r2SCAN+rVV10 gives Bi3Sb (R3m) an ε<sub>1</sub> at 633 nm of -19 and an ε<sub>2</sub> at 633 nm of 51.
DFT-r2SCAN gives MgSc<sub>8</sub>C<sub>5</sub> (C2/m) an ε<sub>1</sub> at 633 nm of 3.9 and an ε<sub>2</sub> at 633 nm of 12.
DFT-r2SCAN gives BiZrHfAs (P6<sub>3</sub>mc) an ε<sub>1</sub> at 633 nm of 7.1 and an ε<sub>2</sub> at 633 nm of 17.
DFT-r2SCAN gives Mn2Ni3Si (P63/mmc) an ε<sub>1</sub> at 633 nm of -7.0 and an ε<sub>2</sub> at 633 nm of 21.
DFT-r2SCAN gives Au<sub>2</sub>NiMo (P4mm) an ε<sub>1</sub> at 633 nm of -9.3 and an ε<sub>2</sub> at 633 nm of 23.
DFT-r2SCAN gives FeTa<sub>2</sub>B<sub>2</sub> (Cmmm) an ε<sub>1</sub> at 633 nm of 3.4 and an ε<sub>2</sub> at 633 nm of 22.
DFT-r2SCAN predicts that Ga<sub>3</sub>Ru<sub>4</sub>Sc (Pmmm) has an ε<sub>1</sub> at 633 nm of 1.3 and an ε<sub>2</sub> at 633 nm of 8.7.
DFT-r2SCAN predicts that Zr2BiS (R3m) has an ε<sub>1</sub> at 633 nm of 0.88 and an ε<sub>2</sub> at 633 nm of 24.
DFT-r2SCAN predicts that YNiIn6 (P4/mmm) has an ε<sub>1</sub> at 633 nm of -3.4 and an ε<sub>2</sub> at 633 nm of 35.
DFT-r2SCAN gives SrLaAg2 (Amm2) an ε<sub>1</sub> at 633 nm of -3.9 and an ε<sub>2</sub> at 633 nm of 8.6.
DFT-r2SCAN gives ordered Ta<sub>1.5</sub>Nb<sub>1.5</sub>Sn (Pmm2) an ε<sub>1</sub> at 633 nm of 2.4 and an ε<sub>2</sub> at 633 nm of 26.
DFT-r2SCAN gives Y<sub>4</sub>GeSe<sub>3</sub> (Cmmm) an ε<sub>1</sub> at 633 nm of 4.2 and an ε<sub>2</sub> at 633 nm of 5.1.
DFT-r2SCAN gives Ga<sub>4</sub>Ag<sub>4</sub>Cu (I4/mmm) an ε<sub>1</sub> at 633 nm of -23 and an ε<sub>2</sub> at 633 nm of 21.
DFT-r2SCAN predicts that InNb<sub>2</sub>C MAX phase (P6<sub>3</sub>/mmc) has an ε<sub>1</sub> at 633 nm of 10 and an ε<sub>2</sub> at 633 nm of 17.
DFT-r2SCAN gives Ga<sub>6</sub>RhSr (P4/mmm) an ε<sub>1</sub> at 633 nm of -9.2 and an ε<sub>2</sub> at 633 nm of 20.
r2SCAN+rVV10 gives MnGeAsO (P4/nmm) an ε<sub>1</sub> at 633 nm of 6.6 and an ε<sub>2</sub> at 633 nm of 8.1.
DFT-r2SCAN gives Pt<sub>3</sub>Pa (P6<sub>3</sub>/mmc) an ε<sub>1</sub> at 633 nm of 6.9 and an ε<sub>2</sub> at 633 nm of 21.
DFT-r2SCAN gives CuNiSc<sub>2</sub> (Fm-3m) an ε<sub>1</sub> at 633 nm of -0.17 and an ε<sub>2</sub> at 633 nm of 7.4.
DFT-r2SCAN gives BiSc<sub>4</sub>PTe<sub>2</sub> (P2/m) an ε<sub>1</sub> at 633 nm of 5.7 and an ε<sub>2</sub> at 633 nm of 10.
DFT-r2SCAN predicts that VTi<sub>2</sub>Hf (P4/mmm) has an ε<sub>1</sub> at 633 nm of 2.2 and an ε<sub>2</sub> at 633 nm of 16.
DFT-r2SCAN predicts that Pt<sub>5</sub>RhTa<sub>6</sub> (Immm) has an ε<sub>1</sub> at 633 nm of -1.8 and an ε<sub>2</sub> at 633 nm of 34.
DFT-r2SCAN predicts that Ru<sub>6</sub>MgAs<sub>4</sub> (P-6m2) has an ε<sub>1</sub> at 633 nm of 0.44 and an ε<sub>2</sub> at 633 nm of 22.
DFT-r2SCAN gives VSc<sub>2</sub>B<sub>6</sub> (P6/mmm) an ε<sub>1</sub> at 633 nm of 4.7 and an ε<sub>2</sub> at 633 nm of 19.
DFT-r2SCAN predicts that CaTaVIr2 (I-4m2) has an ε<sub>1</sub> at 633 nm of 4.8 and an ε<sub>2</sub> at 633 nm of 15.